First-principles data

Compound & Space group & Method & Result \\
\hline
Fr$_5$CuO$_2$Te & P4/mmm, #123 & r2SCAN+rVV10 & effective mass of conduction electrons within the a–b plane 0.50 m_0; electron effective mass along c 0.36 m_0 \\
KEu$_2$I$_5$ & P2$_1$/c, #14 & r2SCAN+rVV10 & formation energy -1.83 eV/atom \\
Ni$_{2}$TbSb$_{2}$ & P4/nmm & r²SCAN & interband ε$_2$ at 3 eV 11; interband ε$_2$ at 5 eV 8.1 \\
LaFe$_2$Al$_9$ & I4$_1$/amd, #141 & r²SCAN & first-neighbor distance r(Fe–Al) 2.53 Å; nearest-neighbour Al–Al distance 2.62 Å; first-neighbor distance r(La–Al) 3.33 Å \\
C18H15AgN4O4 & P-1 & r2SCAN+rVV10 & mean Bader effective charge Q$_B$ of Ag 0.62 e; mean Bader effective charge Q$_B$ of C 0.43 e; mean Bader effective charge Q$_B$ of O -1.26 e; mean Bader effective charge Q$_B$ of N -1.32 e; mean Bader effective charge Q$_B$ of H 0.13 e \\
InSn$_3$ & I4/mmm, #139 & r²SCAN & number of electrons in occupied 5s states per In atom 1.4; DOS-weighted average of E − E$_F$ over occupied In 5s states -4.48 eV; number of electrons in occupied 5p states per In atom 1.7; DOS-weighted average of E − E$_F$ over occupied In 5p states -4.32 eV; number of electrons in occupied 5s states per Sn atom 1.7; DOS-weighted average of E − E$_F$ over occupied Sn 5s states -6.48 eV \\
TiNb$_4$Al & P2$_1$/m, #11 & r²SCAN & formation energy -0.10 eV/atom \\
YAu$_2$Zn$_2$Ga & P$\bar{3}$m1, #164 & r²SCAN & N(E$_F$) 0.34 per eV per atom \\
Sr$_2$AuAl$_7$ & P4mm, #99 & r²SCAN & CIELAB lightness 82; CIE 1976 a* coordinate 1; CIE b* 0.00; chroma (C*$_{ab}$) 1 \\
CaPd3Al2 & P6/mmm & r²SCAN & mean Bader effective charge Q$_B$ of Ca 1.44 e; mean Bader effective charge Q$_B$ of Pd -1.55 e; mean Bader effective charge Q$_B$ of Al 1.61 e \\
C8H14N4S & P-1 & r2SCAN+rVV10 shifted to the HSE06 gap & principal refractive index at 589 nm (27° from b) 1.61; refractive index (589 nm, 41° from c) 1.79; refractive index (589 nm, 50° from c) 1.87 \\
ScMg2Zr & P4/mmm & r²SCAN & CIELAB lightness 83; CIE 1976 a* coordinate -1; CIE b* -1; chroma (C*$_{ab}$) 1 \\
HfMo$_3$Fe$_8$ & P3m1, #156 & r²SCAN & magnitude of the Hf spin magnetic moment with spin-orbit coupling 0.28 μ_B; net μ$_{spin}$ (SOC) 20.56 μB per formula unit \\
RbKSe$_5$ & Cm, #8 & r2SCAN+rVV10 & convex hull distance ΔE$_{hull}$ 5 meV per atom; cohesive energy E$_c$ 2.88 eV/atom; ρ 4.20 g/cc \\
Ta$_3$AsTe$_3$ & P6$_3$/m, #176 & r²SCAN & ⟨V$_{Bader}$⟩(Ta) 15.7 Å3; ⟨V$_{Bader}$⟩(As) 21.6 Å3; ⟨V$_{Bader}$⟩(Te) 31.6 Å3 \\
Ni$_2$Au$_2$In & P4/mbm, #127 & r²SCAN & absolute value of eQV_zz/h at the indium nucleus 417 MHz; highest NQR transition frequency for In 69.5 MHz \\